{"formula": "Ti6CrCo5", "sg": "Cmmm, orthorhombic", "xc": "DFT-PBEsol", "compression modulus [GPa]": 183}
{"formula": "Ti7Mo", "sg": "P4/mmm, tetragonal", "xc": "PET-OMAD-S (machine-learned potential)", "compression modulus [GPa]": 107}
{"formula": "Nb2TaMo", "sg": "Fm-3m, cubic", "case": "at the lattice parameters of Nb2WMo", "xc": "DFT-PBEsol", "compression modulus [GPa]": 238}
{"formula": "ScAsO3", "sg": "R3m", "xc": "MACE-MPA-0 (machine-learned potential)", "compression modulus [GPa]": 81}
{"formula": "NbIr3Ga2", "sg": "P4/mmm, tetragonal", "case": "at 5 GPa", "xc": "DFT-r2SCAN", "compression modulus [GPa]": 286}
{"formula": "BaFePdP2", "sg": "F222, orthorhombic", "case": "at the lattice parameters of BaFeNiP2", "xc": "DFT-PBEsol", "remark": "doubtful: the cells may be in different spin or electronic states, so their differences needn't come from the stated change", "compression modulus [GPa]": 116}
{"formula": "Ba3Pb2Ge2", "sg": "Immm, orthorhombic", "xc": "PET-OMat-S (machine-learned potential)", "compression modulus [GPa]": 28}
{"formula": "ZnSbSe2I", "sg": "C2/m, monoclinic", "xc": "SevenNet-0 (machine-learned potential)", "remark": "doubtful: it relaxed to a cell whose proportions differ from the given one's by over 8%", "compression modulus [GPa]": 12}
{"formula": "In6AlAs6Sb", "sg": "R3m, rhombohedral", "xc": "SevenNet-l3i5 (machine-learned potential)", "compression modulus [GPa]": 49}
{"formula": "Al7As4Sb3", "sg": "R3, rhombohedral", "xc": "SevenNet-l3i5 (machine-learned potential)", "compression modulus [GPa]": 59}
{"formula": "Mn5Pt4Au", "sg": "P4/mmm, tetragonal", "xc": "PET-OMat-S (machine-learned potential)", "remark": "not the ground state", "compression modulus [GPa]": 138}
{"formula": "HgInGa4Se8", "sg": "P-42m, tetragonal", "xc": "PET-OMAD-S (machine-learned potential)", "compression modulus [GPa]": 36}
{"formula": "C18H4Br4N4S4", "sg": "P-1, triclinic", "xc": "rVV10", "compression modulus [GPa]": 19}
{"formula": "Ca3AsBrCl2", "sg": "P4/mmm, tetragonal", "case": "at the lattice parameters of Ca3PBrCl2", "xc": "DFT-r2SCAN", "compression modulus [GPa]": 46}
{"formula": "W2IrPtNi2", "sg": "P4mm", "case": "on the lattice of W2CoPtNi2", "xc": "PET-OMat-S (machine-learned potential)", "compression modulus [GPa]": 327}
{"formula": "MgAlInPbO6", "sg": "R3", "xc": "MACE-MPA-0 (machine-learned potential)", "compression modulus [GPa]": 155}